Computed values

| Formula | Theory | Remark | Migration barrier of the Zn_Mo–V_Mo complex [eV] |
|---|---|---|---|
| lattice diffusion of Zn in Mo | RPBE | the same calculation in r2SCAN missed its lab check | 1.33 |